Computed values

WC predicts that Al3GaAs2Sb2 [C2] (remark: doubtful: it includes the strain energy of another functional's geometry) has a mixing enthalpy with respect to I-42d Al2AsSb and I-42d Ga2AsSb of 2.463 meV/atom.